Compound & Space group & Case & Method & Margin from the conduction edge up to the lowest empty d level by G0W0 from r2SCAN [eV] \\
\hline
AgCr3O8 & C2/m & start: r²SCAN & spin-polarised G₀W₀@r2SCAN & 0.00 \\